First-principles data

1. Al at the Ru(0001)/Si-terminated 3C-SiC(111) coincidence interface, optimal segregation site, A = 0.76 nm² per solute, coincidence lattice of 4:3 surface meshes, azimuthal rotation 30°, SiC strained by 1.4% and 1.4%: r2SCAN meta-GGA (remark: an idealized interface, with no sites tried inside the SiC) distance between the aluminum solute and its closest ruthenium neighbor 2.61 Å, distance between the aluminum solute and its closest carbon neighbor 2.79 Å, distance between the aluminum solute and its closest silicon neighbor 2.90 Å, Bader charge of solute Al 1.99 e, Voronoi atomic volume of segregated Al 14.5 Å3